According to r²SCAN+rVV10, sulvanite-type copper vanadium telluride (at 300 K) has a median phonon mean free path for heat conduction of 110 nm, a median phonon group velocity (heat-carrying modes) of 1.6 km s⁻¹ and a median lifetime of heat-carrying phonons of 62 ps.